Simulation summary

Compound; Case; Functional; Shortest bond from adsorbate Si to surface Ir [Å]; Shortest bond from adsorbate H to surface Ir [Å]; Longest Si-H bond length within the adsorbate [Å]
SiH3 on the Si-terminated IrSi(011) surface (axes b < a < c) with a precoverage of 5.1 F per nm²; 1.57 nm² surface supercell; rev-vdW-DF2; 2.37; 1.69; 1.85